Calculated properties

Ir_i in amorphous GeS2, net charge +1, mean of the cells; r²SCAN (remark: not checked against measurements; a learned potential made the glass; the guest binds to a flaw of the glass in some cells; a lower path may be missing); migration barrier over 10 Å from the lowest-energy site: 2.90 eV
the gas-phase insertion TiI4 + SiHCl → Ti(SiHClI)I3; ωB97X-D3(BJ); r(Ti···I) in the product (cleaved bond): 3.98 angstrom; Ti-I Mayer BO (cleaved bond, product): 0.07; length of the newly formed Ti–Si bond in the product: 2.49 angstrom; Mayer bond index for the Ti-Si bond formed in the product: 0.91; length of the newly formed Si–I bond in the product: 2.42 angstrom; Mayer bond index for the Si-I bond formed in the product: 1.15
beta-Ga2O3, S–vacancy defect pair (S_O–V_Ga), Ga site with 4 O at avg. 1.84 Å and O site with 4 Ga at avg. 2.01 Å, spin moment 1 μB for charge +2 and 0 μB for charge +1, metastable state at charges +2 and +1; r²SCAN (remark: it has rearranged away from the named sites; one charge is never the lowest (negative U); the same atoms are lower as another defect; the host also self-traps holes; such energies were too low in their lab check); vertical optical ionization energy, hole to the valence band, initial charge state +2: 2.08 eV
gas-phase ion-pair formation e⁻ + Cu(acac)(C2Me2) → Cu(C2Me2)⁺ + acac⁻ + e⁻, C2Me2: 2-butyne, acac: acetylacetonato; r2SCAN-D4//ωB97X-D3(BJ) (remark: not checked against measurements); minimum energy thermochemically required for the reaction at 0 K: 7.95 eV
2H-MoS2 (P63/mmc) with Fe on 4.17% of the Mo sites (7.7×10²⁰ cm⁻³), bulk layered crystal, periodic array of neutral dopants, at the undoped r2SCAN+rVV10 lattice, second-lowest competing form, site symmetry -6m2; r2SCAN+rVV10 (remark: not checked against measurements); energy relative to the preferred form with site symmetry mm2: 0.09 eV; ⟨dNN⟩ around Fe: 2.422 angstrom; displacement of the Fe atom from its ideal lattice site: 0.00 angstrom; total spin moment per impurity: 2.01 Bohr magnetons
an O dangling bond (backed by three Hf) near the interface of amorphous HfO2 on monolayer WS2, 1.8 Å into the amorphous HfO2 from interface 1, total charge 0, reaction: O-H + H′2 → O-H′ + HH′; HISS (remark: one path at one site in one model; an end point may not be fully relaxed; more than one step, with one saddle converged; not checked against measurements); backward barrier: 1.13 eV
added chlorine atom in amorphous Ta50C25N25, in one cell, at the most stable site, with nearby atoms Ta 2.40, Ta 2.44, C 2.56, Ta 2.63, C 2.75 Å away, without zero-point energy; r²SCAN (remark: not checked against measurements; the glass itself settled at a site, which makes this unsure; a most stable site has a host atom moved to another place, and a lower one may have been missed; a learned potential made the glass); solution energy E_sol at the lowest-energy site (per atom, referenced to Cl2 gas): -0.85 eV
Cu diffusion along the Σ3 (112)[1-10] symmetric tilt grain boundary in fcc Rh; PBEsol (remark: the same calculation in r2SCAN missed its lab check); Q ∥ [1-10] (incl. any defect formation): 2.70 eV; Q ∥ [11-1] (incl. any defect formation): 2.70 eV; minimum activation energy over directions, referenced to bulk diffusion: -1.09 eV; segregation-corrected activation energy difference, Qgb + E_seg − Q_bulk (easiest direction): -1.25 eV
product complex (PC) for the ligand exchange WH3Cl3(g) + BH3(g) → WH4Cl2(g) + BH2Cl(g), singlet state; PW6B95-D3(BJ)//ωB97X-D3(BJ) (remark: not checked against measurements); 298 K enthalpy referenced to the isolated reactants: -113.5 kJ/mol
amorphous indium gallium zinc oxide with an atomic ratio of In:Ga:Zn = 1:2:1, O atom (bonded to 1 In and 2 Ga; 2.95 Å from the defect) at an O vacancy (charge +2; the missing O was bonded to 2 Ga and 1 Zn; nearest metals Ga at 2.5 Å, Zn at 2.7 Å, Ga at 2.7 Å, Ga at 2.9 Å and Ga at 3.1 Å); r²SCAN (remark: such values missed their lab check; a learned potential made the glass); nuclear quadrupole coupling constant C_Q of ¹⁷O: 4.62 MHz; quadrupolar asymmetry parameter ηQ: 0.78
a free-standing (110) film of 8 cation layers cut from monoclinic (P21/c) Hf0.5Zr0.5O2, Hf and Zr in alternate planes, with 1 × (3 O replaced by 2 N) on each face per 38 Å² cell; r2SCAN+rVV10 (remark: not checked against measurements); mean cation–O bond length for 2-coordinate O on the lower-vacuum-level side: 2.07 angstrom; mean Bader partial charge of O with cation coordination number 2 at the lower-vacuum-level termination: -1.38 e; mean cation–O bond length for 3-coordinate O on the lower-vacuum-level side: 2.12 angstrom; mean Bader partial charge of O with cation coordination number 3 at the lower-vacuum-level termination: -1.32 e
ZnO, In–vacancy defect pair (In_Zn–V_O), total magnetic moment 0 μB for q = +3 and 1 μB for q = +2, metastable configuration at q = +3; HSE06 (remark: one charge is never the lowest (negative U); the pair isn't bound at some charges; one vibration describes it poorly; from an extrapolated curve; such barriers missed their lab check, and real ones can be far lower); classical electron-capture energy barrier from the crossing of the configuration-coordinate curves, initial charge +3: 0.13 eV
VSi2 (P6222), off-center H on Si's site; r²SCAN (remark: another form may be the real one); defect relaxation volume (243-site supercell): -1.8 Å³; Bader charge on the H point-defect atom: -0.41 e
ZnTe, N–vacancy defect pair (N_Te–V_Te), charge +1, Cs symmetry, local vibrational mode: the 6th highest of 6 found about its light atoms, mostly of atoms other than the defect's N, in a phonon gap; r²SCAN (remark: its lab check passed, but had no case like this; the structure may be metastable in r2SCAN; further local modes may be missing); harmonic wavenumber shift Δν for ¹⁵N-for-¹⁴N substitution at the defect's nitrogen atom: -0.1 1/cm
InGaZnO4 (amorphous, low density, 5.53 g/cm³), O atom (of a hydroxyl; neighbours In at 2.19 Å (which has 6 O), In at 2.20 Å (6 O), Zn at 2.27 Å (4 O); H at 0.981 Å; 0.98 Å from the defect) at interstitial H (charge +1; as a hydroxyl; nearest metals In at 2.6 Å, In at 2.6 Å, Zn at 2.8 Å, Ga at 3.0 Å and Ga at 3.0 Å), 1 eV broadening, energies calibrated against the measured ZnO peak; r2SCAN with a full core hole (remark: such values missed their lab check; a learned potential made the glass); onset energy of the oxygen K-edge NEXAFS spectrum at the 0.25 Mb level: 533.58 eV; O K-edge XAS centroid (528–548 eV): 539.00 eV; O K-edge XANES peak energy (peak 1 of 3): 536.0 eV; O K-edge absorption peak energy (2nd of 3 peaks): 539.6 eV; O K-edge photoabsorption peak location (no. 3 of 3): 542.0 eV
clean GaN(11-20) surface, reaction C3H8(g) → CH(CH3)2* + H* (dissociative adsorption; CH(CH3)2 goes to the Ga atom and H to the N atom) at two bonded surface atoms (bare Ga and bare N), A_cell = 1.14 nm²; r2SCAN+rVV10 (remark: its k-points omit Γ, so the gap may be too wide); computed E_gap (thin slab, incl. surface states, before reaction): 3.08 eV; computed band gap Eg of the thin slab with surface states at the transition-state geometry: 2.68 eV; computed energy gap of the thin slab including surface states with the products bound to the surface: 2.54 eV
clean (111) surface of iridium, Co atom (bonded to 4 C, and to Ir of the surface) of intact adsorbed dicobalt hexacarbonyl tert-butylacetylene, adsorption density 0.63 nm⁻²; r2SCAN on r2SCAN+rVV10 geometries (remark: partly dissociated, with a bond stretched by over 18%; at best metastable, as a reacted form is lower); Co Bader charge (ground state): 0.56 e; atoms-in-molecules (AIM) charge on Co with the core vacancy present and its charge counted: 0.40 e; Bader electrons gained by the adsorbate upon core-hole creation (overestimates the charge transfer): 0.96
Ge, substitutional Tc dopant (Tc_Ge), most favourable atomic arrangement for each defect charge; r²SCAN; charge-state -1 relaxation volume, Fermi level pinned to the valence band edge: -1.2 Å³; charge-state -1 relaxation volume, Fermi level pinned to the conduction band edge: -8.6 Å³; strain derivative of the defect formation energy, dE_f/dε, for biaxial tension in the (001) plane, q = -1, EF at the VBM: 7 meV/%; strain sensitivity of the charged-state formation energy at the VBM, q = -1, uniaxial tensile stress along [110], signed per unit tensile strain: 3 meV/%
gas-phase reaction Hf(CH3O)4 + HCOOH → Hf(CH3O)3(HCOO) + CH3OH; r2SCAN-D4//ωB97X-D3(BJ) (remark: the same calculation in ωB97M-V missed its lab check on transition metals' reaction enthalpies); molar reaction enthalpy ΔrH at T = 298 K: -34.6 kJ/mol
free-standing HfO2 slab (parent phase: polar orthorhombic Pca21, orientation: (111), cation layers: 8), polar axis [001], F-substituted surfaces, 4 O per 45 Å² on each face exchanged for 2 F apiece; one-shot HSE06 on r2SCAN+rVV10 orbitals and geometries (remark: not checked against measurements); IE shift vs. bare film (from bulk Ev, avg. of both faces): 1.39 eV
a shorted capacitor of tetragonal (P4mm) PbZr0.5Ti0.5O3 (001) between Au(001) electrodes, 17 cation planes thick, ending in (Zr,Ti)O2, ordered alloy, fcc Au strained to fit the film, abrupt single-domain model, planes counted from the interface that the polarization points away from; r2SCAN+rVV10 (remark: not checked against measurements); out-of-plane component of the cation–anion relative polar displacement for cation layer 7: 0.32 angstrom; out-of-plane component of the cation–anion relative polar displacement for cation layer 8: 0.42 angstrom; out-of-plane component of the cation–anion relative polar displacement for cation layer 9: 0.32 angstrom; out-of-plane component of the cation–anion relative polar displacement for cation layer 10: 0.42 angstrom; out-of-plane component of the cation–anion relative polar displacement for cation layer 11: 0.32 angstrom; out-of-plane component of the cation–anion relative polar displacement for cation layer 12: 0.42 angstrom
solid Ti2(C5Me5)2F6, molecular crystal in the P21/c structure, primitive cell of 6 formula units; rev-vdW-DF2; density ρ: 1.490 g/cc; unit-cell length along the unique axis: 25.963 angstrom
amorphous In-Ga mixed oxide with a molar In-to-Ga ratio of 1:1, Ga atom (bonded to 4 O; 3.97 Å from the defect) at an O vacancy (charge +2; the missing O was bonded to 2 In and 1 Ga; nearest metals In at 1.9 Å, In at 2.3 Å, Ga at 2.6 Å, Ga at 3.1 Å and In at 3.2 Å); HSE06 on r2SCAN geometries (remark: such values missed their lab check; a learned potential made the glass); ⁷¹Ga quadrupole coupling constant (C_Q): 22.5 MHz
wet hydrolysis step breaking the Si–C bond of Si(OH)3–C6H5, a low-k film cluster model with or without prior plasma exposure, direct pathway with no adduct intermediate, in pure water, 3 extra water molecules treated explicitly; PBE0-D3(BJ)/SMD//B3LYP-D4 (remark: this method missed its lab check); relative Gibbs energy of the pre-reactive complex (25 °C, separated reactants as zero): 4.0 kJ/mol; Gibbs free energy of activation from the separated reactants, Si–O forming, Si–C breaking, 4 H transferred, T = 25 °C: 160.0 kJ/mol; Gibbs free energy of the product complex relative to the separated reactants at 25 °C: -78.1 kJ/mol